- LaPd2Zn2 (C2/m): DFT (r2SCAN) average atomic basin volume of lanthanum from Bader analysis 22.2 Å^3, average atomic basin volume of palladium from Bader analysis 21.3 Å^3, average atomic basin volume of zinc from Bader analysis 16.1 Å^3
- Pd3NiTi2HfAs4 (Pm): DFT (r2SCAN) average atomic basin volume of hafnium from Bader analysis 13.6 Å^3, average atomic basin volume of titanium from Bader analysis 10.5 Å^3, average atomic basin volume of nickel from Bader analysis 12.8 Å^3, average atomic basin volume of palladium from Bader analysis 17.8 Å^3, average atomic basin volume of arsenic from Bader analysis 20.5 Å^3
- C9H12ClCuN5O6 (P-1): r2SCAN+rVV10 average atomic basin volume of copper from Bader analysis 9.6 Å^3, average atomic basin volume of carbon from Bader analysis 10.0 Å^3, average atomic basin volume of oxygen from Bader analysis 16.2 Å^3, average atomic basin volume of nitrogen from Bader analysis 11.0 Å^3, average atomic basin volume of hydrogen from Bader analysis 4.2 Å^3, average atomic basin volume of chlorine from Bader analysis 29.8 Å^3
- Fe2Rb8O7 (P2_1/c): r2SCAN+U average atomic basin volume of rubidium from Bader analysis 26.9 Å^3, average atomic basin volume of iron from Bader analysis 9.9 Å^3, average atomic basin volume of oxygen from Bader analysis 18.7 Å^3
- CuPt8Y3 (R3m): DFT (r2SCAN) average atomic basin volume of yttrium from Bader analysis 14.4 Å^3, average atomic basin volume of platinum from Bader analysis 19.9 Å^3, average atomic basin volume of copper from Bader analysis 15.3 Å^3
- Al8Ge (I4/mmm): DFT (r2SCAN) average atomic basin volume of aluminum from Bader analysis 15.3 Å^3, average atomic basin volume of germanium from Bader analysis 22.5 Å^3
- Ag4AuIn (Cmmm): DFT (r2SCAN) average atomic basin volume of silver from Bader analysis 17.4 Å^3, average atomic basin volume of gold from Bader analysis 21.4 Å^3, average atomic basin volume of indium from Bader analysis 17.1 Å^3
- ZnPdSc (I4mm): DFT (r2SCAN) average atomic basin volume of scandium from Bader analysis 10.8 Å^3, average atomic basin volume of palladium from Bader analysis 22.0 Å^3, average atomic basin volume of zinc from Bader analysis 16.9 Å^3
- OsRb3O5 (Cmcm): DFT (r2SCAN) average atomic basin volume of rubidium from Bader analysis 25.5 Å^3, average atomic basin volume of osmium from Bader analysis 11.3 Å^3, average atomic basin volume of oxygen from Bader analysis 16.6 Å^3
- GaLa3N (Cmcm): r2SCAN+rVV10 average atomic basin volume of lanthanum from Bader analysis 25.9 Å^3, average atomic basin volume of gallium from Bader analysis 34.3 Å^3, average atomic basin volume of nitrogen from Bader analysis 15.6 Å^3
- Mg8Ir2In (Cm): DFT (r2SCAN) average atomic basin volume of magnesium from Bader analysis 7.3 Å^3, average atomic basin volume of iridium from Bader analysis 52.7 Å^3, average atomic basin volume of indium from Bader analysis 49.1 Å^3
- Sn2BeBr6 (C2/c): r2SCAN+rVV10 average atomic basin volume of beryllium from Bader analysis 2.2 Å^3, average atomic basin volume of tin from Bader analysis 28.0 Å^3, average atomic basin volume of bromine from Bader analysis 36.3 Å^3
- CoNi2Se4 (P-1): DFT (r2SCAN) average atomic basin volume of nickel from Bader analysis 11.3 Å^3, average atomic basin volume of cobalt from Bader analysis 10.7 Å^3, average atomic basin volume of selenium from Bader analysis 21.2 Å^3
- Sr2Pd6GeSb (C2/m): DFT (r2SCAN) average atomic basin volume of strontium from Bader analysis 19.8 Å^3, average atomic basin volume of palladium from Bader analysis 22.6 Å^3, average atomic basin volume of germanium from Bader analysis 17.2 Å^3, average atomic basin volume of antimony from Bader analysis 25.4 Å^3
- MnBeNaSe3 (Cmcm): DFT (r2SCAN) average atomic basin volume of sodium from Bader analysis 10.2 Å^3, average atomic basin volume of beryllium from Bader analysis 2.3 Å^3, average atomic basin volume of manganese from Bader analysis 11.2 Å^3, average atomic basin volume of selenium from Bader analysis 33.8 Å^3
- YGdRb2O4 (P-3m1): DFT (r2SCAN) average atomic basin volume of rubidium from Bader analysis 23.2 Å^3, average atomic basin volume of gadolinium from Bader analysis 14.9 Å^3, average atomic basin volume of yttrium from Bader analysis 13.0 Å^3, average atomic basin volume of oxygen from Bader analysis 16.2 Å^3
- K2RaCl4 (Cmcm): r2SCAN+rVV10 average atomic basin volume of potassium from Bader analysis 20.9 Å^3, average atomic basin volume of radium from Bader analysis 32.2 Å^3, average atomic basin volume of chlorine from Bader analysis 38.4 Å^3
- diopside (CaMgSi2O6) (C2/c): DFT (r2SCAN) average atomic basin volume of calcium from Bader analysis 11.6 Å^3, average atomic basin volume of magnesium from Bader analysis 4.5 Å^3, average atomic basin volume of silicon from Bader analysis 2.8 Å^3, average atomic basin volume of oxygen from Bader analysis 14.7 Å^3
- CrIrPt2 (P4/mmm): DFT (r2SCAN) average atomic basin volume of chromium from Bader analysis 9.2 Å^3, average atomic basin volume of iridium from Bader analysis 16.1 Å^3, average atomic basin volume of platinum from Bader analysis 16.2 Å^3
- InYbCs2I6 (Fm-3m): r2SCAN+rVV10 average atomic basin volume of cesium from Bader analysis 45.7 Å^3, average atomic basin volume of ytterbium from Bader analysis 16.6 Å^3, average atomic basin volume of indium from Bader analysis 23.4 Å^3, average atomic basin volume of iodine from Bader analysis 54.2 Å^3
- Ca4ZrTi3Si4O20 (P-1): DFT (r2SCAN) average atomic basin volume of calcium from Bader analysis 12.0 Å^3, average atomic basin volume of zirconium from Bader analysis 9.7 Å^3, average atomic basin volume of titanium from Bader analysis 6.8 Å^3, average atomic basin volume of silicon from Bader analysis 2.8 Å^3, average atomic basin volume of oxygen from Bader analysis 14.4 Å^3
- IrBa3Cl2 (C2/m): r2SCAN+rVV10 average atomic basin volume of barium from Bader analysis 29.4 Å^3, average atomic basin volume of iridium from Bader analysis 40.7 Å^3, average atomic basin volume of chlorine from Bader analysis 34.4 Å^3
- Hf2PS2 (R-3m): r2SCAN+rVV10 average atomic basin volume of hafnium from Bader analysis 12.6 Å^3, average atomic basin volume of phosphorus from Bader analysis 22.4 Å^3, average atomic basin volume of sulfur from Bader analysis 27.2 Å^3
- ZnKFr2F6 (Fm-3m): DFT (r2SCAN) average atomic basin volume of francium from Bader analysis 36.6 Å^3, average atomic basin volume of potassium from Bader analysis 18.2 Å^3, average atomic basin volume of zinc from Bader analysis 7.4 Å^3, average atomic basin volume of fluorine from Bader analysis 15.0 Å^3
- Al6Rh5 (Immm): DFT (r2SCAN) average atomic basin volume of rhodium from Bader analysis 23.8 Å^3, average atomic basin volume of aluminum from Bader analysis 5.9 Å^3
- C7H17NO2Si (P2_1): r2SCAN+rVV10 average atomic basin volume of nitrogen from Bader analysis 12.3 Å^3, average atomic basin volume of hydrogen from Bader analysis 6.2 Å^3, average atomic basin volume of silicon from Bader analysis 4.6 Å^3, average atomic basin volume of carbon from Bader analysis 10.6 Å^3, average atomic basin volume of oxygen from Bader analysis 16.4 Å^3
- VMn2O9 (P2_1): r2SCAN+U+rVV10 average atomic basin volume of manganese from Bader analysis 7.2 Å^3, average atomic basin volume of vanadium from Bader analysis 6.6 Å^3, average atomic basin volume of oxygen from Bader analysis 15.3 Å^3
- Gd2Ge2O7 (Fd-3m): DFT (r2SCAN) average atomic basin volume of gadolinium from Bader analysis 13.7 Å^3, average atomic basin volume of germanium from Bader analysis 6.3 Å^3, average atomic basin volume of oxygen from Bader analysis 12.2 Å^3
- NaMn5Br12 (C2/m): r2SCAN+U+rVV10 average atomic basin volume of sodium from Bader analysis 8.9 Å^3, average atomic basin volume of manganese from Bader analysis 11.9 Å^3, average atomic basin volume of bromine from Bader analysis 34.8 Å^3
- C9H12CuN4O4 (P-1): r2SCAN+rVV10 average atomic basin volume of copper from Bader analysis 11.5 Å^3, average atomic basin volume of carbon from Bader analysis 9.0 Å^3, average atomic basin volume of oxygen from Bader analysis 17.3 Å^3, average atomic basin volume of nitrogen from Bader analysis 13.1 Å^3, average atomic basin volume of hydrogen from Bader analysis 4.7 Å^3
- YP3O9 (P2_1/m): DFT (r2SCAN) average atomic basin volume of yttrium from Bader analysis 12.7 Å^3, average atomic basin volume of phosphorus from Bader analysis 2.9 Å^3, average atomic basin volume of oxygen from Bader analysis 17.7 Å^3
- NbV3C2P2 (P3m1): DFT (r2SCAN) average atomic basin volume of niobium from Bader analysis 11.7 Å^3, average atomic basin volume of vanadium from Bader analysis 8.4 Å^3, average atomic basin volume of carbon from Bader analysis 11.2 Å^3, average atomic basin volume of phosphorus from Bader analysis 17.2 Å^3